crystal & space group & method & S-site V$_{zz}$ [×10²¹ V/m²] & quadrupole asymmetry parameter for sulfur & modulus of the sulfur nuclear quadrupole coupling e²Qq/h [MHz] & highest-frequency S NQR line [MHz] \\
\hline
Ag7Se3S & Cm & r2SCAN & -2.24 & 0.68 & 3.76 & 2.02 \\